First-principles data

PET-OMat-S (machine-learned potential) predicts that CoPd2PtGe8 (space group C2) has a lowest optical phonon at the zone centre (negative if imaginary) of 49.02 cm⁻¹.
SevenNet-l3i5 (machine-learned potential) predicts that hexagonal Hf3Pt2PdAl3 (space group P-62m) has a lowest optical phonon at the zone centre (negative if imaginary) of 60.95 cm⁻¹.
MACE-MPA-0+D3(BJ) (machine-learned potential) predicts that GdInCl6 (space group C2/c) has a lowest optical phonon at the zone centre (negative if imaginary) of 26.78 cm⁻¹.
SevenNet-l3i5 (machine-learned potential) predicts that tetragonal Co4PdSi5 (space group P4/m) has a lowest optical phonon at the zone centre (negative if imaginary) of 14.35 cm⁻¹.
SevenNet-0 (machine-learned potential) predicts that Ni2AuSn (space group Amm2) (remark: doubtful: it relaxed to a cell whose proportions differ from the given one's by over 8%) has a lowest optical phonon at the zone centre (negative if imaginary) of 31.88 cm⁻¹.
r2SCAN gives cubic Cd2Pb (space group Fm-3m) a lowest optical phonon at the zone centre (negative if imaginary) of 77.19 cm⁻¹.
SevenNet-l3i5 (machine-learned potential) gives tetragonal Cs4KCuO2Se (space group P4/mmm) a lowest optical phonon at the zone centre (negative if imaginary) of -31.86 cm⁻¹.
PBEsol predicts that rhombohedral Li2SiSO6 (space group R3) has a lowest optical phonon at the zone centre (negative if imaginary) of 290.6 cm⁻¹, a mean electronic relative permittivity of 3.227, a long-wavelength refractive index (mean over directions) of 1.796 and a birefringence (extraordinary less ordinary index) of -0.145.
PET-OMat-S (machine-learned potential) predicts that trigonal Mg3Zn3S4Te2 (space group P3m1) has a lowest optical phonon at the zone centre (negative if imaginary) of 26.46 cm⁻¹.
r2SCAN predicts that rhombohedral ordered In0.5Al0.5Sb (space group R3m) ((0001) in-plane biaxial strain of +2%, no out-of-plane cell relaxation) has a lowest optical phonon at the zone centre (negative if imaginary) of 44.04 cm⁻¹.
PBEsol predicts that tetragonal ordered Sc0.5In0.5BN2 (space group P4/mmm) has a lowest optical phonon at the zone centre (negative if imaginary) of -731.8 cm⁻¹.
MACE-MPA-0 (machine-learned potential) gives MgLa2CoAg (space group P4/mmm) a lowest optical phonon at the zone centre (negative if imaginary) of 35.81 cm⁻¹.
HSE06+D3(BJ) predicts that C15H10O2 (space group P-1) (at 0.5 GPa) (remark: doubtful: the cell isn't fully relaxed) has a lowest optical phonon at the zone centre (negative if imaginary) of 38.52 cm⁻¹.
PBEsol predicts that Ti5Li3 (space group P4/mmm) has a lowest optical phonon at the zone centre (negative if imaginary) of 30.06 cm⁻¹.
HISS+SOC predicts that TaCo2Al5 (space group I4/mmm) has a lowest optical phonon at the zone centre (negative if imaginary) of 139.8 cm⁻¹.
PET-OMat-S (machine-learned potential) gives rhombohedral Y2CoAuO6 (space group R-3) a lowest optical phonon at the zone centre (negative if imaginary) of 124.5 cm⁻¹.